crystal  symmetry  theory  shear modulus (Hill average) [GPa]  Young's modulus (Hill average) [GPa]  highest zone-centre vibration of the computed cell [cm⁻¹]  energy of mixing from P2Se and P2S in the P21/m structure [meV/atom]  Poisson's ratio (Hill average)
ordered P₂Se₀.₂₅S₀.₇₅  Cm  PET-MAD-S 1.6+D3(BJ) (machine-learned potential)  27.49  63.13  457.7  0.299  0.148